[mBEEF] YCuOSe (space group P4/nmm), (100) surface, 3.8 Å film: calculated E_gap = 1.35 eV; vs experiment: bulk YCuOSe (P4/nmm): optical gap = 2.58 eV (polycrystal, bulk)
[HSE06+D3] Al₃GaTe₂Se₂ (space group Cm, monoclinic): calculated E_gap = 1.66 eV
[N12] TaMoS₂Se₂ (space group P2/m, monoclinic): calculated E_gap = 0.00 eV
[r²SCAN] Co8NiPt2 (space group Cm): calculated E_gap = 0.00 eV